Computed values

Cd2ZnSeTe2 in Imm2 by LDA => compression modulus 53 GPa
FePt2Ni9 in Cmmm by SevenNet-0 (machine-learned potential) => compression modulus 210 GPa